DFT results

Sm3AsS3 in R3c by r2SCAN+rVV10 -> volume 22.2 Å³/atom
TcSn15Ge31Si16O in P1 by HSEsol -> calculated band gap 0.54 eV
rhombohedral lanthanum aluminium oxide in R-3c, ion: O, by: vacancy, directions: 3 by HSE06 (on a learned potential's structures, which DFT didn't relax again where its forces were small, with any size correction from that potential's own relaxations, and in HSE06's lattice) (remark: here with no correction for the supercell's size) -> migration barrier for O by vacancies in all three directions, by HSE06 0.65 eV
KBa3SbTe2 in Cc by r2SCAN+rVV10 -> volume 40.4 Å³/atom
Cs2Li3Lu9O16 in P-3m1 by DFT (r2SCAN) -> volume 15.6 Å³/atom
Cu6BN in P-3m1, (0001) surface by DFT (r2SCAN) -> work function 4.14 eV
Sr7GdAg8SiO4(AsO4)7 in Cm by DFT (r2SCAN) (remark: the magnetic order is undecided) -> largest atomic moment 6.86 μB, magnetisation 0.10 T, lead of parallel spins over the best other order 0.0 meV per magnetic atom
TlCu3O2 in P-3m1, (01-11) surface by r2SCAN+rVV10 (remark: perhaps lowered by a distortion) -> surface energy 0.43 J/m2